Calculated properties

monoclinic hafnium dioxide in P2_1/c, No. 14, Cu_Hf, net spin moment: 2 μB for charge +1, 1 μB for charge 0 by HISS (remark: the same atoms are lower as another defect; the spin is unsure; such values missed their lab check) → classical (Franck-Condon) emission energy for radiative electron capture at charge +1 4.53 eV